{"compound": "AlTe", "space_group": "P6₃/mmc, no. 194", "method": "rev-vdW-DF2", "ΔEf [eV/atom]": -0.38}
{"compound": "Cs2As3", "space_group": "Fmmm", "method": "r2SCAN", "ΔEf [eV/atom]": -0.59}
{"compound": "Pt₄Cu₃Si", "space_group": "Im-3m, no. 229", "method": "r2SCAN", "ΔEf [eV/atom]": -0.30}
{"compound": "Li2CaBeN2", "space_group": "P21", "method": "r2SCAN", "ΔEf [eV/atom]": -0.78}
{"compound": "Na4Ca4La2O9", "space_group": "Cmmm", "method": "r2SCAN", "ΔEf [eV/atom]": -2.77}
{"compound": "TlSn2IrS6", "space_group": "P63/mcm", "method": "PBE", "ΔEf [eV/atom]": -0.51}
{"compound": "Fe₄Co₃Ga", "space_group": "R-3m, no. 166", "method": "PBE", "ΔEf [eV/atom]": -0.10}
{"compound": "Mo3SbTe5", "space_group": "P-3m1", "method": "r2SCAN+D4", "ΔEf [eV/atom]": 0.14}
{"compound": "KMnO₂", "space_group": "Pnma, no. 62", "method": "r2SCAN+U+rVV10", "ΔEf [eV/atom]": -1.96}
{"compound": "BeB₂O₄", "space_group": "I-42d, no. 122", "method": "HSE06", "ΔEf [eV/atom]": -2.49}
{"compound": "Y₃ZrSb₅", "space_group": "P6₃/mcm, no. 193", "method": "r2SCAN", "ΔEf [eV/atom]": -1.03}
{"compound": "hcp Co", "method": "PBE", "ΔEf [eV/atom]": 0.00, "expt.": "Co (face-centered cubic, Fm-3m): formation enthalpy 0.11 kcal/mol (298 K, relative to hexagonal Co)"}
{"compound": "Ba₂Ni₃Si₃P₆", "space_group": "R32, no. 155", "method": "r2SCAN", "ΔEf [eV/atom]": -0.58}
{"compound": "Cu₆I₅Cl", "space_group": "P3m1, no. 156", "method": "r2SCAN+rVV10", "ΔEf [eV/atom]": -0.23}
{"compound": "TcCl₃", "space_group": "P-62m, no. 189", "method": "r2SCAN+rVV10", "ΔEf [eV/atom]": -0.94}
{"compound": "FeCo₂B", "space_group": "I-4, no. 82", "method": "PBE", "ΔEf [eV/atom]": -0.19}
{"compound": "Y₂BiO₄Cl", "space_group": "P4mm, no. 99", "method": "HSE06+D3", "ΔEf [eV/atom]": -2.86}
{"compound": "MnAsO4", "space_group": "Cmcm", "method": "r2SCAN", "ΔEf [eV/atom]": -1.63}
{"compound": "Mg₄(CN₂)N₂", "space_group": "P2/m, no. 10", "method": "r2SCAN", "ΔEf [eV/atom]": -0.66}
{"compound": "PbFeGaO₄", "space_group": "C2, no. 5", "method": "r2SCAN+U", "ΔEf [eV/atom]": -1.74}
{"compound": "BiBeCl₅", "space_group": "Cmcm, no. 63", "method": "r2SCAN+rVV10", "ΔEf [eV/atom]": -1.36}
{"compound": "RhPdIn₂", "space_group": "Fm-3m, no. 225", "method": "r2SCAN", "ΔEf [eV/atom]": -0.51}
{"compound": "KCaCu₂P₂", "space_group": "P6₃/mmc, no. 194", "method": "r2SCAN", "ΔEf [eV/atom]": -0.70}
{"compound": "LiNiSn", "space_group": "P6₃/mmc, no. 194", "method": "r2SCAN", "ΔEf [eV/atom]": -0.29}
{"compound": "Cu₄TiS₄", "space_group": "I-42m, no. 121", "system": "no spin", "method": "r2SCAN", "ΔEf [eV/atom]": -0.73}
{"compound": "LaPt2Ge2", "space_group": "P4/nmm", "system": "no spin", "method": "r2SCAN", "ΔEf [eV/atom]": -1.03}
{"compound": "KVMoO6", "space_group": "Cm", "method": "r2SCAN+rVV10", "ΔEf [eV/atom]": -2.36}
{"compound": "MgHg₂Cl₆", "space_group": "C2/m, no. 12", "method": "r2SCAN", "ΔEf [eV/atom]": -1.18}
{"compound": "Cs3Fe4(PO4)4", "space_group": "P1", "method": "r2SCAN", "ΔEf [eV/atom]": -2.15}
{"compound": "Sr3P2", "space_group": "P-3m1", "method": "r2SCANh", "ΔEf [eV/atom]": -1.26, "expt.": "Sr3P2 (phase not stated): formation enthalpy -152 kcal/mol (298 K)"}
{"compound": "Ba₂CrVO₆", "space_group": "Fm-3m, no. 225", "method": "r2SCAN", "ΔEf [eV/atom]": -2.85}
{"compound": "Ba2LaInO5", "space_group": "Ima2", "method": "r2SCAN", "ΔEf [eV/atom]": -2.75}